| crystal | system | theory | remark | free energy rise between the two structures that determine the ωB97M-V barrier (25 °C) [kJ mol⁻¹] |
|---|---|---|---|---|
| HF₂⁻-induced Si–Si cleavage of SiH₂(OH)-Si(SiH₃)₃ in water (cluster model for Si) | microsolvated by 3 extra waters, 1 mol/L etchant, associative route | B3LYP-D4/C-PCM | this method missed its lab check | 58.5 |
| aqueous cleavage of the Si-Si bond of SiH2(OH)-SiH2CH3 (a cluster model of carbon-doped silicon) by water | adduct-free direct route in pure H₂O, 3 explicit waters in addition to the reactants | B3LYP-D4/C-PCM | this method missed its lab check | 142.3 |
| aqueous Si(OH)₂F-OSi(OH)₃ + NH₂O⁻ reaction (Si–O cleavage, SiO₂ cluster model) | microsolvated by 3 extra waters, 1 mol/L etchant, associative route | B3LYP-D4/C-PCM | this method missed its lab check | 51.0 |
| [In(OH)₃-OSi(OH)₃]⁻ + HF₂⁻ reaction (In–O bond cleavage, aqueous, cluster model of In silicate) | 3 additional explicit H₂O, etchant at 1 mol L⁻¹, path starting with binding of the new group at the metal center | B3LYP-D4/C-PCM | this method missed its lab check; continuum solvation is poor at so high a charge; the metal has fewer neighbors than in many solids, so may react far more easily than its film; the metal may hold too few waters; ωB97M-V's barriers on metals are below measured ones; forms with a further bridge, which can be much lower, were left out | 21.7 |
| the aqueous cleavage of the Si-N bond of Si(OH)2F-NHSiH3 (a cluster model of silicon nitride) by water (helped by H3PO4) | 3 further explicit waters, etchant at 1 mol/L, associative path | B3LYP-D4/C-PCM | this method missed its lab check; ωB97M-V's Si-N barriers are far below those from measured etch rates | 41.7 |
| wet-chemical Si-H bond oxidation by aqueous HOCl in a SiH(SiH₃)₂-H cluster representing silicon | 3 extra explicit waters, c(etchant) = 1 mol/L, oxidation in one step | B3LYP-D4/C-PCM | this method missed its lab check; B3LYP-D4 and ωB97M-V disagree, so the saddle may be misplaced | 101.3 |
| aqueous-phase Sn–O bond scission in the SnO₂ cluster model Sn(OH)₃-OSn(OH)₃ by HO₂⁻ without O–O cleavage in the anion | 3 additional explicit H₂O, etchant at 1 mol L⁻¹, path starting with binding of the new group at the metal center | B3LYP-D4/C-PCM | this method missed its lab check; the metal has fewer neighbors than in many solids, so may react far more easily than its film; the metal may hold too few waters; ωB97M-V's barriers on metals are below measured ones; forms with a further bridge, which can be much lower, were left out | 37.1 |
| breaking of the Ge-Sn bond in a cluster model of GeSn, GeF₃-SnH₃, on reaction with HF in the aqueous phase | microsolvated by 3 extra waters, 1 mol/L etchant, associative route | B3LYP-D4/C-PCM | this method missed its lab check | 216.3 |
| acidic Zr–N hydrolysis of Zr(OH)₃-NH₂ (oxidized Zr nitride surface cluster) with H₃O⁺(aq) | 1 M etchant, +3 explicit H2O, hydrolytic cleavage | B3LYP-D4/C-PCM | this method missed its lab check; the metal has fewer neighbors than in many solids, so may react far more easily than its film; the metal may hold too few waters; ωB97M-V's barriers on metals are below measured ones | 53.0 |
| aqueous cleavage of the Si-Cl bond of Si(OSiH3)3-Cl (a cluster model of SiO2 with leftover Cl) by water (helped by HF) | microsolvated by 3 extra waters, 1 mol/L etchant, associative route | B3LYP-D4/C-PCM | this method missed its lab check | 63.1 |
| the aqueous cleavage of the Si-N bond of SiF3-NHSiH3 (a cluster model of silicon nitride) by two HF | 3 further explicit waters, etchant at 1 mol/L, its parts already together, associative path | B3LYP-D4/C-PCM | this method missed its lab check; rough, as its top isn't a saddle; ωB97M-V's Si-N barriers are far below those from measured etch rates | 47.2 |
| HF-induced Si–N bond scission at the Si(OH)₂-NH unit of the silicon nitride model ring Si(OH)₂NH(SiH₂NH)₃ in water | microsolvated by 3 extra waters, 1 mol/L etchant, associative route | B3LYP-D4/C-PCM | this method missed its lab check; ωB97M-V's Si-N barriers are far below those from measured etch rates | 48.8 |
| aqueous cleavage of the Si-O bond of Si(CH3)3-OSi(OH)3 (a cluster model of a silylated oxide or low-k film) by HCl | with 3 extra waters treated explicitly, 1 mol L⁻¹ preassembled etchant, direct pathway involving no adduct | B3LYP-D4/C-PCM | this method missed its lab check | 100.8 |
| aqueous cleavage of the Si-O bond of Si(OSi(OH)3)F2-OSi(OH)3 (a cluster model of SiO2) by H3PO4 | microsolvated by 3 extra waters, 1 mol/L etchant, associative route | B3LYP-D4/C-PCM | this method missed its lab check | 38.9 |
| wet-etch step in which aqueous F⁻ breaks the Si(OH)₂-Si bond on a Si(100)-like edge of the H-capped Si10 cage | microsolvated by 3 extra waters, 1 mol/L etchant, associative route | B3LYP-D4/C-PCM | this method missed its lab check | 53.3 |
| aqueous Si(OH)₂F-OSiH₃ + H₃PO₄ + H₃O⁺ reaction (Si–O cleavage, SiO₂ cluster model) | 3 extra explicit H2O, [preassociated etchant] = 1 M, associative mechanism | B3LYP-D4/C-PCM | this method missed its lab check | 54.6 |
| acid hydrolysis of the Sc–O bond in the Sc₂O₃ cluster model Sc(OH)₂(H₂O)-OSc(OH)₂(H₂O) by aqueous H₃O⁺ | 1 M etchant, +3 explicit H2O, hydrolytic cleavage | B3LYP-D4/C-PCM | this method missed its lab check; the metal has fewer neighbors than in many solids, so may react far more easily than its film; the metal may hold too few waters; ωB97M-V's barriers on metals are below measured ones; forms with a further bridge, which can be much lower, were left out | 56.4 |
| aqueous cleavage of the Si-H bond of SiH(SiH3)2-H (a cluster model of silicon) by HF with H3O⁺ | with 3 extra waters treated explicitly, 1 mol L⁻¹ preassembled etchant, direct pathway involving no adduct | B3LYP-D4/C-PCM | this method missed its lab check | 114.8 |
| the aqueous cleavage of the Si-H bond of Si-H on the dimer of a nine-atom cage cut from Si(100) and capped with H (a cluster model of silicon) by F⁻ | 3 further explicit waters, etchant at 1 mol/L, associative path | B3LYP-D4/C-PCM | this method missed its lab check; B3LYP-D4 and ωB97M-V disagree, so the saddle may be misplaced; a lower path may exist | 177.0 |
| SiH(GeH₃)₂–GeH₃ + H2O (aqueous Si–Ge cleavage, SiGe cluster model) | extra explicit H2O: 3, medium: pure water, mechanism: associative | B3LYP-D4/C-PCM | this method missed its lab check; ωB97M-V's barriers for Ge and SiGe are far above those from measured etch rates | 128.6 |
| aqueous-phase oxidation of GaCl₂(H₂O)-SbH₂ (a model cluster for GaSb) with Br₂ at the Ga-Sb bond | 3 additional explicit water molecules, 1 M etchant, stepwise oxidation | B3LYP-D4/C-PCM | this method missed its lab check; rough, as its top isn't a saddle; B3LYP-D4 and ωB97M-V disagree, so the saddle may be misplaced; the metal has fewer neighbors than in many solids, so may react far more easily than its film; the metal may hold too few waters; ωB97M-V's barriers on metals are below measured ones | -15.6 |
| aqueous reaction in which the HO₂⁻ anion oxidizes the germanium–silicon bond of the SiGe model cluster Ge(SiH₃)(OH)₂-SiH₃ | 4 additional explicit water molecules, 1 M etchant, stepwise oxidation | B3LYP-D4/C-PCM | this method missed its lab check; ωB97M-V's barriers for Ge and SiGe are far above those from measured etch rates | 9.9 |
| reaction of water with Si(OH)F₂–CH₂SiH₃ (model compound for SiC or SiCO) that cleaves the Si–C linkage in aqueous solution | extra explicit H2O: 3, medium: pure water, mechanism: associative | B3LYP-D4/C-PCM | this method missed its lab check | 171.9 |
| the aqueous cleavage of the Si-H bond of Si(SiH3)(OH)2-H (a cluster model of silicon) by water | 3 further explicit waters, in pure water, associative path | B3LYP-D4/C-PCM | this method missed its lab check | 100.8 |